Calculated properties

Formula; System; Functional; Remark; Result
amorphous Ga-Zn oxide (Ga:Zn = 1:1); "Ga atom (neighbours O at 1.83, 1.85, 1.93, 1.99 and 2.18 Å; nearest metal Zn at 2.94 Å; 4.87 Å from the defect) at an O vacancy holding one H (charge 0; as H on metal; the missing O was bonded to 3 Ga; nearest metals Ga at 1.9 Å, Ga at 2.0 Å, Ga at 2.4 Å, Zn at 2.9 Å and Zn at 3.4 Å)"; LAK on r2SCAN geometries; "not checked against measurements; a learned potential made the glass; it may ionize in a larger cell; the isotropic part lacks core polarization; this form is never the stable one in HSE06"; "Fermi contact term of the ⁶⁹Ga nucleus 76.8 MHz; ⁶⁹Ga principal HFCC (smallest in magnitude) 75.8 MHz; ⁶⁹Ga hyperfine principal value (intermediate in magnitude) 76.1 MHz; ⁶⁹Ga hyperfine tensor eigenvalue of greatest magnitude 78.6 MHz"
amorphous oxide of Ga and Zn in the atomic ratio 5:1; "Ga atom (neighbours O at 1.79, 1.84, 1.86 and 1.90 Å; nearest metal Ga at 3.00 Å; 4.54 Å from the defect) at an O vacancy holding one H (charge 0; as H on metal; the missing O was bonded to 2 Ga and 1 Zn; nearest metals Ga at 1.6 Å, Ga at 1.9 Å, Zn at 2.3 Å, Ga at 3.0 Å and Ga at 3.3 Å)"; DFT-r2SCAN; "not checked against measurements; a learned potential made the glass; this method's Ga and In couplings were 30 to 70% too small in two measured radicals; the isotropic part lacks core polarization; this form is never the stable one in HSE06"; "Fermi contact term of the ⁶⁹Ga nucleus 82.7 MHz; ⁶⁹Ga principal HFCC (smallest in magnitude) 79.8 MHz; ⁶⁹Ga hyperfine principal value (intermediate in magnitude) 80.0 MHz; ⁶⁹Ga hyperfine tensor eigenvalue of greatest magnitude 88.3 MHz"
amorphous oxide of Ga and Zn in the atomic ratio 2:1; "Ga atom (neighbours O at 1.83, 1.85, 1.88 and 1.93 Å; nearest metal Zn at 2.92 Å; 3.78 Å from the defect) at an O vacancy (charge +1; the missing O was bonded to 3 Ga; nearest metals Ga at 1.6 Å, Ga at 2.1 Å, Ga at 2.2 Å, Ga at 3.1 Å and Zn at 3.3 Å)"; DFT-r2SCAN; "not checked against measurements; a learned potential made the glass; this method's Ga and In couplings were 30 to 70% too small in two measured radicals; the isotropic part lacks core polarization; this form is never the stable one in HSE06"; "Fermi contact term of the ⁶⁹Ga nucleus 48.5 MHz; ⁶⁹Ga principal HFCC (smallest in magnitude) 45.4 MHz; ⁶⁹Ga hyperfine principal value (intermediate in magnitude) 45.6 MHz; ⁶⁹Ga hyperfine tensor eigenvalue of greatest magnitude 54.6 MHz"
amorphous 1:4:1 indium-gallium-zinc oxide; metal with the most spin at an O vacancy (charge +1); LAK on r2SCAN geometries; "not checked against measurements; a learned potential made the glass; the isotropic part lacks core polarization; such forms are almost never the stable ones; some sites may ionize in a larger cell"; "isotropic ⁶⁹Ga hyperfine coupling, mean over 26 sites where that is Ga 2018 MHz; lowest isotropic hyperfine coupling of gallium-69 over 26 sites where that is Ga 902 MHz; A_iso(⁶⁹Ga), maximum over 26 sites where that is Ga 3574 MHz; site-to-site 1σ variation in the isotropic hyperfine coupling of ⁶⁹Ga over the 26 sites where that is Ga 754 MHz; isotropic ⁶⁹Ga hyperfine coupling (mean over the 7 sites where it's bonded to 4 O) 2394 MHz"
amorphous Ga2O3; "Ga atom (neighbours O at 1.86, 1.88, 1.99 and 2.02 Å; nearest metal Ga at 2.67 Å; 5.07 Å from the defect) with the most spin in its sphere at an O vacancy (charge +1; the missing O was bonded to 3 Ga; nearest metals Ga at 1.9 Å, Ga at 2.2 Å, Ga at 3.1 Å, Ga at 3.1 Å and Ga at 3.2 Å)"; DFT-r2SCAN; "not checked against measurements; a learned potential made the glass; this method's Ga and In couplings were 30 to 70% too small in two measured radicals; the isotropic part lacks core polarization; this form is never the stable one in HSE06"; "Fermi contact term of the ⁶⁹Ga nucleus 987 MHz; ⁶⁹Ga principal HFCC (smallest in magnitude) 940 MHz; ⁶⁹Ga hyperfine principal value (intermediate in magnitude) 943 MHz; ⁶⁹Ga hyperfine tensor eigenvalue of greatest magnitude 1079 MHz"
amorphous In-Ga-Zn oxide (In:Ga:Zn = 3:1:1); "Ga atom (neighbours O at 1.87, 1.91 and 1.96 Å; nearest metal Ga at 2.89 Å; 1.64 Å from the defect) with the most spin in its sphere at an O vacancy with one H 2.4 Å away (charge 0; as H on metal; the missing O was bonded to 3 In and 1 Ga; the metals nearest to the vacant site are Ga at 1.6 Å, In at 2.3 Å, In at 2.5 Å, In at 3.6 Å and Ga at 3.8 Å)"; DFT-r2SCAN; "not checked against measurements; a learned potential made the glass; it may ionize in a larger cell; this method's Ga and In couplings were 30 to 70% too small in two measured radicals; the isotropic part lacks core polarization; this form is never the stable one in HSE06"; "Fermi contact term of the ⁶⁹Ga nucleus 3467 MHz; ⁶⁹Ga principal HFCC (smallest in magnitude) 3412 MHz; ⁶⁹Ga hyperfine principal value (intermediate in magnitude) 3413 MHz; ⁶⁹Ga hyperfine tensor eigenvalue of greatest magnitude 3577 MHz"
amorphous oxide of In and Ga in the atomic ratio 1:5; "Ga atom (neighbours O at 1.78, 1.83 and 1.90 Å; nearest metal Ga at 3.19 Å; 1.88 Å from the defect) at an O vacancy (charge +1; the missing O was bonded to 3 Ga; nearest metals Ga at 1.9 Å, Ga at 2.0 Å, Ga at 2.4 Å, Ga at 2.9 Å and In at 3.7 Å)"; HSE06 on r2SCAN geometries; "not checked against measurements; a learned potential made the glass; this method's Ga and In couplings were 30 to 70% too small in two measured radicals; the isotropic part lacks core polarization; this form is never the stable one in HSE06"; "Fermi contact term of the ⁶⁹Ga nucleus 604 MHz; ⁶⁹Ga principal HFCC (smallest in magnitude) 563 MHz; ⁶⁹Ga hyperfine principal value (intermediate in magnitude) 566 MHz; ⁶⁹Ga hyperfine tensor eigenvalue of greatest magnitude 682 MHz"
amorphous oxide of In and Ga in the atomic ratio 1:1; "Ga atom (neighbours O at 1.84 and 1.92 Å; H at 1.63 Å; nearest metal In at 2.88 Å; 1.63 Å from the defect) with the most spin in its sphere at an O vacancy holding one H (charge 0; as H on metal; the missing O was bonded to 3 In and 1 Ga; nearest metals Ga at 1.7 Å, In at 2.2 Å, In at 2.7 Å, In at 2.8 Å and Ga at 3.5 Å)"; HSE06 on r2SCAN geometries; "not checked against measurements; a learned potential made the glass; this method's Ga and In couplings were 30 to 70% too small in two measured radicals; the isotropic part lacks core polarization; this form is never the stable one in HSE06"; "Fermi contact term of the ⁶⁹Ga nucleus 2201 MHz; ⁶⁹Ga principal HFCC (smallest in magnitude) 2120 MHz; ⁶⁹Ga hyperfine principal value (intermediate in magnitude) 2127 MHz; ⁶⁹Ga hyperfine tensor eigenvalue of greatest magnitude 2358 MHz"
amorphous 1:3:6 indium-gallium-zinc oxide; "Ga atom (neighbours O at 1.80, 1.83 and 1.84 Å; H at 1.74 Å; nearest metal Zn at 2.93 Å; 1.74 Å from the defect) at an O vacancy holding one H (charge 0; as H on metal; the missing O was bonded to 2 Ga and 2 Zn; nearest metals Zn at 2.0 Å, Zn at 2.1 Å, Ga at 2.1 Å, Ga at 2.3 Å and Zn at 3.1 Å)"; LAK on r2SCAN geometries; "not checked against measurements; a learned potential made the glass; the isotropic part lacks core polarization; this form is never the stable one in HSE06"; "Fermi contact term of the ⁶⁹Ga nucleus 55.6 MHz; ⁶⁹Ga principal HFCC (smallest in magnitude) 48.9 MHz; ⁶⁹Ga hyperfine principal value (intermediate in magnitude) 49.2 MHz; ⁶⁹Ga hyperfine tensor eigenvalue of greatest magnitude 68.7 MHz"
amorphous Ga-Zn oxide (Ga:Zn = 1:5); "Ga atom (neighbours O at 1.90, 1.91, 1.92, 1.94 and 2.16 Å; nearest metal Zn at 2.75 Å; 4.41 Å from the defect) at an O vacancy (charge +1; the missing O was bonded to 1 Ga and 3 Zn; nearest metals Ga at 1.7 Å, Zn at 2.0 Å, Zn at 2.6 Å, Zn at 2.8 Å and Ga at 3.2 Å)"; DFT-r2SCAN; "not checked against measurements; a learned potential made the glass; this method's Ga and In couplings were 30 to 70% too small in two measured radicals; the isotropic part lacks core polarization; this form is never the stable one in HSE06"; "Fermi contact term of the ⁶⁹Ga nucleus 23.1 MHz; ⁶⁹Ga principal HFCC (smallest in magnitude) 21.1 MHz; ⁶⁹Ga hyperfine principal value (intermediate in magnitude) 21.3 MHz; ⁶⁹Ga hyperfine tensor eigenvalue of greatest magnitude 26.8 MHz"
amorphous 1:1:2 indium-gallium-zinc oxide; "Ga atom (neighbours O at 1.82, 1.88 and 1.91 Å; nearest metal Zn at 2.89 Å; 4.85 Å from the defect) with the most spin in its sphere at an O vacancy (charge +1; the missing O was bonded to 2 Ga and 1 Zn; nearest metals Ga at 1.9 Å, Zn at 2.3 Å, Ga at 2.4 Å, Zn at 3.1 Å and Ga at 3.5 Å)"; HSE06 on r2SCAN geometries; "not checked against measurements; a learned potential made the glass; this method's Ga and In couplings were 30 to 70% too small in two measured radicals; the isotropic part lacks core polarization; this form is never the stable one in HSE06"; "Fermi contact term of the ⁶⁹Ga nucleus 2037 MHz; ⁶⁹Ga principal HFCC (smallest in magnitude) 1971 MHz; ⁶⁹Ga hyperfine principal value (intermediate in magnitude) 1973 MHz; ⁶⁹Ga hyperfine tensor eigenvalue of greatest magnitude 2166 MHz"